rev-vdW-DF2 gives CN/RuAl(100) adlayer system with Al termination (1.07 nm² cell) (remark: not checked against measurements; the surface itself rearranges) a coverage-dependent average formation energy per adsorbate, θ = 9.3 nm⁻², relative to CH4, NH3 and H2 in the gas phase of 2.39 eV. r²SCAN on HSE06 geometries gives the Ni_i defect in wurtzite GaN (charge +1, spin 1/2, about Cs symmetry, nucleus: N with 4 Ga at 1.94 to 2.07 Å and 1 Ni at 1.98 Å, 1.98 Å from the atom with the most spin, mean of 2 alike) (remark: in a test radical the isotropic part was over 25% off the all-electron value) an isotropic hyperfine parameter A_iso of ¹⁴N of 8.24 MHz and a dipolar hyperfine coupling T of ¹⁴N (A∥ = A_iso + 2T) of 2.75 MHz. DFT (r2SCAN) predicts that interstitial Na (Na_i) diffusion in zinc-blende GaP (path: the lowest for long-range travel, charge +1) (remark: a rival form or path lies close; not checked against measurements) has a migration volume (positive if pressure raises the barrier) of 5.0 Å^3, a rate of change of the diffusion barrier with equibiaxial tensile strain in the (001) plane of -32 meV/%, a minimum strain derivative of the migration barrier over orientations, uniaxial stress along [110] (tensile strain positive) of -50 meV/% and a highest change in migration barrier per unit tensile strain over all orientations, uniaxial stress along [110] of 19 meV/%. DFT (r2SCAN) gives polar orthorhombic (Pca21) ZrO2 with Ce on 18.8% of the cation sites (stress-free, one quasi-random Zr26Ce6O64 cell, uniform polarization reversal with oxygen crossing the cation planes, through Pbcm) (remark: not checked against measurements) a ferroelectric switching barrier of 133.0 meV per formula unit, a relative energy of the reversed state (initial state = 0, dopants not redistributed) of 1.1 meV per formula unit and a ½ΔP on switching, c-axis component of 75.7 μC/cm2. transition-state theory on rev-vdW-DF2 on r²SCAN+rVV10 geometries gives one NH3 molecule in borophosphosilicate glass (BPSG) with 3 B and 2 P atoms per 14 Si atoms (Si28B6P4O75 cell) (remark: not checked against measurements; the glass is a bond-switching model; may hold only below about 10^-1 Pa; uncertain by an order of magnitude or more; a real film may be far more permeable; in some cells a lower path may be missing, or the barrier is only a lower bound for its path) a decadic logarithm of the gas permeability coefficient in mol/(m s Pa), low-concentration limit, 25 °C, median of 5 model cells of -24.3. rev-vdW-DF2 predicts that 3-layer MoS2 with AbA BcB CaC stacking (sites lettered from the bottom, anions in capitals, doped by two symmetric gates, carriers at 300 K, atoms held fixed) (remark: not checked against measurements) has a fraction of carriers in layer 1 from the bottom at a hole density of 0.3×10¹³ cm⁻² of 0.15, a fraction of carriers in layer 2 from the bottom at a hole density of 0.3×10¹³ cm⁻² of 0.57, a fraction of carriers in layer 3 from the bottom at a hole density of 0.3×10¹³ cm⁻² of 0.28, a carrier fraction in layer 1 (counted from the bottom) at 0.3×10¹³ cm⁻² electron doping of 0.42, a carrier fraction in layer 2 (counted from the bottom) at 0.3×10¹³ cm⁻² electron doping of 0.43 and a carrier fraction in layer 3 (counted from the bottom) at 0.3×10¹³ cm⁻² electron doping of 0.15. HSE06 on r²SCAN geometries predicts that an O atom (bonded to 1 In and 3 Zn; 3.81 Å from the defect) at an O vacancy (charge 0; the missing O was bonded to 1 In, 1 Ga and 2 Zn; nearest metals Ga at 1.7 Å, Zn at 1.8 Å, Zn at 1.9 Å, In at 2.6 Å and Ga at 3.3 Å) in amorphous In-Ga-Zn oxide (In:Ga:Zn = 3:1:2) (remark: such values missed their lab check; a learned potential made the glass) has a C_Q(¹⁷O) of 2.20 MHz. r²SCAN+rVV10 on rescaled rev-vdW-DF2 geometries gives a single P_Ru defect on a site 3.9 Å under the stepped (10-15) surface of Ru (remark: the same calculation in rev-vdW-DF2 missed its lab check on pure metals) an E_form(P_Ru) with respect to PH3(g) − 3/2 H2(g) and solid Ru of 0.36 eV. HSE06 on r²SCAN geometries predicts that an O atom (bonded to 2 Ga and 1 Zn at 1.82 to 1.99 Å) in amorphous InGaZnO4 (cooled at 3 K/ps) (defect-free, quenched sample 5) (remark: such values missed their lab check; a learned potential made the glass) has a C_Q(¹⁷O) of 4.49 MHz. r²SCAN+rVV10 gives hexafluoroacetylacetone (enol) adsorbed on non-crystalline Al2O3 with 7.2 surface OH groups per square nanometer (1.11 nm² cell) (remark: not checked against measurements; one patch of a glass that a learned potential made; the slab has a lower form) a molecular adsorption energy (negative if bound) of -1.39 eV. ωB97M-V//ωB97X-D3(BJ) gives the gas-phase ion-pair formation e⁻ + Zr(OMe) → Zr⁺ + OCH3⁻ + e⁻ (remark: not checked against measurements; an atom's spin-orbit lowering may be too small) a minimum energy thermochemically required for the reaction at 0 K of 9.83 eV. ωB97X-D3(BJ) predicts that gaseous ScBr2Cl has a dipole moment μ of 0.03 D. DFT (r2SCAN) predicts that Pd (space group Fm-3m, no. 225) (in tension along [110], other stresses relaxed) (remark: this method missed its lab check; a lower, probably false magnetic state was set aside; run without spin, though a magnetic state lies lower at the highest stress) has an ideal tensile strength σ_ideal at the first Cauchy stress maximum of 3.80 GPa and a normalised ideal strength σ_id/E of 0.032. ωB97M-V//ωB97X-D3(BJ) predicts that the gas-phase dissociative electron attachment e⁻ + CF3CF2CHF2 → n-C3F7 + H⁻ (parent molecule: 1,1,1,2,2,3,3-heptafluoropropane) (remark: not checked against measurements) has a minimum energy thermochemically required for the reaction at 0 K of 3.57 eV. DFT (r2SCAN) gives the (H_i + V_Al) complex in wurtzite AlN (space group P63mc, no. 186) (charge -2) an average Bader charge of 4 Al atoms 3.1 Å from the defect center of 2.40 e, an average Bader charge of 2 Al atoms 3.3 Å from the defect center of 2.40 e and an average Bader charge of 2 Al atoms 3.5 Å from the defect center of 2.40 e. DFT (r2SCAN) gives the (N_i + C_i) complex in Si-I (charge 0, Cs symmetry, atom: the defect's N, with 3 Si as neighbours) an Einstein frequency along the stiffest axis (all other atoms fixed) of 953 cm-1, an Einstein wavenumber along the intermediate principal axis (all other atoms fixed) of 641 cm-1 and a lowest vibrational wavenumber from the single-atom partial Hessian (all other atoms frozen) of 285 cm-1.